| compound | symmetry | system | functional | remark | isotropic ¹⁴N hyperfine coupling a [MHz] | axial ¹⁴N hyperfine coupling b (A∥ = a + 2b) [MHz] |
|---|---|---|---|---|---|---|
| wurtzite AlN | P63mc | Ca on Al's site next to Ca on Al's site, charge -1, spin 1/2, about Cs symmetry, nucleus: N with 2 Al at 1.84 Å and 2 Ca at 2.21 to 2.27 Å, with the most spin | r2SCAN on HSE06 geometries | in a test radical the isotropic part was over 25% off the all-electron value | 37.9 | 34.5 |
| GaN | - | Os-on-Ga substitution (Os_Ga), charge 0, spin 1/2, about Cs symmetry, nucleus: N with 3 Ga at 1.92 to 1.96 Å and 1 Os at 2.05 Å, 2.05 Å from the atom with the most spin, mean of 2 alike | r2SCAN on HSE06 geometries | in a test radical the isotropic part was over 25% off the all-electron value | 14.9 | 3.09 |